crystal, space group, case, functional, remark, "lowest resonant phonon-scattering frequency (sharp or broad, from the scattering phase shifts) [THz]"
diamond (C), -, "N interstitial (Nᵢ), charge state +1", PBEsol (partly with r2SCAN force constants) + T-matrix, "not checked against measurements; from a small supercell, whose images affect the defect strongly; the force constants are rough", 9.1
3C-SiC, F-43m, "Zn on the C site (ZnC), q = +1, 3 unpaired spins", r2SCAN + T-matrix, not checked against measurements; the defect's scattering is probably a little low; a charged defect's resonance can depend on the cell's size; leaves out scattering by the defect's spin or reorientation, 4.2
corundum-type Ga₂O₃, -, "Cl on the O site (ClO), charge state +1", PBEsol (partly with r2SCAN force constants) + T-matrix, not checked against measurements; the defect's scattering is probably a little low; a charged defect's resonance can depend on the cell's size, 3.3
zinc-blende GeSi, F-43m, "Ni on Ge's site, ordered model, neutral", r2SCAN + T-matrix, "not checked against measurements; rough, as its electronic state depends on the k-points; the real, disordered material conducts heat much less well", 1.2
AlN, -, "C interstitial (Cᵢ), charge state -2", r2SCAN + T-matrix, not checked against measurements; the defect's scattering is probably a little low; a charged defect's resonance can depend on the cell's size, 5.8
cubic BAs, F-43m, "Ge on the B site (GeB), charge state +1", PBEsol (partly with r2SCAN force constants) + T-matrix, "not checked against measurements; from a small supercell, whose images affect the defect strongly", 3.6